LC-ωPBE-D3(BJ)/SMD//B3LYP-D4 predicts that hydrolysis of the Al–O bond in the Al2O3 cluster model Al(OH)2(H2O)-OAl(OH)2(H2O) by H2O in aqueous solution (+3 explicit H2O, pure H2O, hydrolysis) (remark: this method missed its lab check; includes the metal's uptake of water; the metal may hold too few waters; forms with a further bridge, which can be much lower, were left out) has a G_rel of the reactant complex (RC) at 25 °C, with the infinitely separated reactants set to zero of -8.6 kJ mol⁻¹, a free energy barrier to Al–O bond breaking measured from the isolated reactants at 25 °C of 26.3 kJ mol⁻¹ and a Gibbs free energy change from the separated reactants to the product complex at 25 °C of 3.7 kJ mol⁻¹.

LC-ωPBE-D3(BJ)/SMD//B3LYP-D4 gives the aqueous etching reaction in which HF acts with H3PO4 to split the Si–N bond of Si(NH2)3-NH2 (a model cluster for Si3N4) (1 M pre-complexed etchant, +3 explicit H2O, associative route) (remark: this method missed its lab check) a G_rel of the reactant complex (RC) at 25 °C, with the infinitely separated reactants set to zero of -42.0 kJ mol⁻¹, a ΔG‡(TS1) vs. separated reactants (Si–F formation, 25 °C) of -13.1 kJ mol⁻¹, a ΔG for forming the first intermediate, an adduct, from the separate reactants at 25 °C of -100.7 kJ mol⁻¹, a relative Gibbs energy of the adduct INT2 (25 °C, separated reactants as zero) of -91.8 kJ mol⁻¹, a TS3 free energy relative to the reactants at infinite separation (Si-O bond-forming step with H transfer, T = 25 °C) of -68.7 kJ mol⁻¹ and a ΔG(INT3, adduct) vs. separated reactants at 25 °C of -145.8 kJ mol⁻¹.

ωB97M-V/C-PCM//B3LYP-D4 predicts that H2F3⁻-induced Si–O bond scission in Si(CH3)3–OSiH3 (low-k OSG cluster model) in aqueous solution (with 3 extra water molecules treated explicitly, 1 mol L⁻¹ etchant, direct pathway involving no adduct) (remark: this method missed its lab check) has a G_rel of the reactant complex (RC) at 25 °C, with the infinitely separated reactants set to zero of 41.9 kJ mol⁻¹, a ΔG‡ relative to separated reactants (Si–F forming, Si–O breaking, 2 H transfers, 25 °C) of 93.4 kJ mol⁻¹ and a Gibbs free energy change from the separated reactants to the product complex at 25 °C of 35.6 kJ mol⁻¹.

r²SCAN-D4/SMD//B3LYP-D4 gives the aqueous oxidation of the Si-H bond of Si(OSiH3)3-H (a cluster model of silicon's native oxide) by H2O2 with HF (3 additional explicit water molecules, 1 M preassociated etchant, stepwise oxidation) (remark: this method missed its lab check) a G_rel of the reactant complex (RC) at 25 °C, with the infinitely separated reactants set to zero of 34.5 kJ mol⁻¹, a ΔG(INT) vs. separated reactants (adduct, 25 °C) of 71.2 kJ mol⁻¹, a Gibbs free energy of TS2 (H–O formation, Si–H and O–O cleavage, H transfer) relative to the separated reactants at 25 °C of 65.5 kJ mol⁻¹ and a Gibbs free energy change from the separated reactants to the product complex at 25 °C of -431.2 kJ mol⁻¹.

PBE0-D3(BJ)/SMD//B3LYP-D4 gives the Si–N scission of a water-solvated silicon nitride cluster (Si(OH)3-NHSiH3) by HF in combination with the H3O⁺ cation (1 M pre-complexed etchant, +3 explicit H2O, associative route) (remark: this method missed its lab check) a G_rel of the reactant complex (RC) at 25 °C, with the infinitely separated reactants set to zero of 9.1 kJ mol⁻¹, a G_rel of the Si–F bond-forming, H-transfer transition state TS1 (25 °C, zero at separated reactants) of 31.7 kJ mol⁻¹, a ΔG(INT) vs. separated reactants (adduct, 25 °C) of -15.1 kJ mol⁻¹, a Gibbs energy of the Si–N cleavage transition state (TS2) at 25 °C measured from the reactants at infinite separation of 0.4 kJ mol⁻¹ and a Gibbs free energy change from the separated reactants to the product complex at 25 °C of -60.0 kJ mol⁻¹.

PBE0-D3(BJ)/SMD//B3LYP-D4 predicts that hydrolytic Si–N scission mediated by aqueous H3PO4 in a Si(NH2)(OH)2-N(SiH3)2 cluster representing silicon nitride (3 additional explicit water molecules, 1 M etchant, associative mechanism) (remark: this method missed its lab check) has a G_rel of the reactant complex (RC) at 25 °C, with the infinitely separated reactants set to zero of -17.0 kJ mol⁻¹, a ΔG‡(TS1) vs. separated reactants (Si–O formation, 25 °C) of 17.0 kJ mol⁻¹, a ΔG for forming the first intermediate, an adduct, from the separate reactants at 25 °C of 1.9 kJ mol⁻¹, a relative Gibbs energy of the adduct INT2 (25 °C, separated reactants as zero) of 0.6 kJ mol⁻¹, a free energy of the H-transfer transition state TS3 relative to the isolated reactants at 25 °C of 2.2 kJ mol⁻¹ and a ΔG(INT3, adduct) vs. separated reactants at 25 °C of -8.5 kJ mol⁻¹.

PBE0-D3(BJ)/SMD//B3LYP-D4 predicts that the aqueous cleavage of the Si-Cl bond of Si(OH)3-Cl by HF2⁻ (3 further explicit waters, etchant at 1 mol/L, associative path) (remark: this method missed its lab check) has a G_rel of the reactant complex (RC) at 25 °C, with the infinitely separated reactants set to zero of 1.2 kJ mol⁻¹, a G_rel of the Si–F bond-forming, H-transfer transition state TS1 (25 °C, zero at separated reactants) of 34.4 kJ mol⁻¹, a ΔG(INT) vs. separated reactants (adduct, 25 °C) of 0.4 kJ mol⁻¹, a Gibbs energy of the Si–Cl cleavage transition state (TS2) at 25 °C measured from the reactants at infinite separation of 5.3 kJ mol⁻¹ and a Gibbs free energy change from the separated reactants to the product complex at 25 °C of -64.6 kJ mol⁻¹.

r²SCAN-D4/SMD//B3LYP-D4 gives the aqueous cleavage of the Si-O bond of Si(OH)F2-OSiH3 (a cluster model of SiO2) by water (helped by NH4⁺) (3 further explicit waters, etchant at 1 mol/L, associative path) (remark: this method missed its lab check) a G_rel of the reactant complex (RC) at 25 °C, with the infinitely separated reactants set to zero of 12.0 kJ mol⁻¹, a ΔG‡(TS1) vs. separated reactants (Si–O formation, 25 °C) of 36.1 kJ mol⁻¹, a ΔG for forming the first intermediate, an adduct, from the separate reactants at 25 °C of 23.0 kJ mol⁻¹, a relative Gibbs energy of the adduct INT2 (25 °C, separated reactants as zero) of 26.5 kJ mol⁻¹, a ΔG(INT3, adduct) vs. separated reactants at 25 °C of 41.4 kJ mol⁻¹ and a Gibbs free energy change from the separated reactants to the product complex at 25 °C of 19.1 kJ mol⁻¹.

ωB97M-V/C-PCM//B3LYP-D4 gives the aqueous cleavage of the Si-N bond of Si(CH3)3-NHSiH3 (a cluster model of SiCN) by OH⁻ (3 further explicit waters, etchant at 1 mol/L, associative path) (remark: this method missed its lab check) a G_rel of the reactant complex (RC) at 25 °C, with the infinitely separated reactants set to zero of 30.8 kJ mol⁻¹, a ΔG‡(TS1) vs. separated reactants (Si–O formation, 25 °C) of 87.4 kJ mol⁻¹, a ΔG(INT) vs. separated reactants (adduct, 25 °C) of 81.5 kJ mol⁻¹, a G(TS2) − G(separated reactants) for Si–N bond breaking with H transfer at 25 °C of 95.0 kJ mol⁻¹ and a Gibbs free energy change from the separated reactants to the product complex at 25 °C of -12.8 kJ mol⁻¹.

LC-ωPBE-D3(BJ)/SMD//B3LYP-D4 gives the aqueous cleavage of the Zr-N bond of ZrF3-NHZr(OH)3 (a cluster model of the oxidised surface of a nitride of Zr) by F⁻ (3 further explicit waters, etchant at 1 mol/L, a path on which the metal first binds the new group) (remark: this method missed its lab check; includes the metal's uptake of water; the metal may hold too few waters; forms with a further bridge, which can be much lower, were left out) a G_rel of the reactant complex (RC) at 25 °C, with the infinitely separated reactants set to zero of -139.8 kJ mol⁻¹, a ΔG‡(TS1) vs. separated reactants (Zr–F formation, 25 °C) of -124.7 kJ mol⁻¹, a ΔG(INT) relative to isolated reactants (bond unbroken, new metal-bound group other than H₂O, T = 25 °C) of -202.7 kJ mol⁻¹, a Gibbs energy of the Zr–N cleavage transition state (TS2) at 25 °C measured from the reactants at infinite separation of -114.4 kJ mol⁻¹ and a Gibbs free energy change from the separated reactants to the product complex at 25 °C of -219.5 kJ mol⁻¹.

LC-ωPBE-D3(BJ)/SMD//B3LYP-D4 predicts that H3PO4-facilitated water attack on cluster-modeled SiO2 (Si(OSiH3)2Cl-OSiH3) with Si-O bond rupture in an aqueous medium (3 additional explicit water molecules, 1 M etchant, associative mechanism) (remark: this method missed its lab check) has a G_rel of the reactant complex (RC) at 25 °C, with the infinitely separated reactants set to zero of 29.0 kJ mol⁻¹, a ΔG‡(TS1) vs. separated reactants (Si–O formation, 25 °C) of 51.9 kJ mol⁻¹, a ΔG of TS2 vs. separated reactants (H transfer, 25 °C) of 76.4 kJ mol⁻¹, a relative Gibbs energy of the adduct INT2 (25 °C, separated reactants as zero) of 61.0 kJ mol⁻¹, a ΔG(INT3, adduct) vs. separated reactants at 25 °C of 54.0 kJ mol⁻¹ and a Gibbs free energy change from the separated reactants to the product complex at 25 °C of 38.9 kJ mol⁻¹.

LC-ωPBE-D3(BJ)/SMD//B3LYP-D4 predicts that Ge-Ge bond cleavage by aqueous HF in the GeH(GeH3)(SiH3)-GeH3 cluster model of SiGe (with 3 extra water molecules treated explicitly, 1 mol L⁻¹ etchant, direct pathway involving no adduct) (remark: this method missed its lab check) has a G_rel of the reactant complex (RC) at 25 °C, with the infinitely separated reactants set to zero of 24.9 kJ mol⁻¹, an activation free energy with respect to the isolated reactants at 25 °C (Ge–Ge scission with Ge–F formation and 4 H transfers) of 177.5 kJ mol⁻¹ and a Gibbs free energy change from the separated reactants to the product complex at 25 °C of 39.5 kJ mol⁻¹.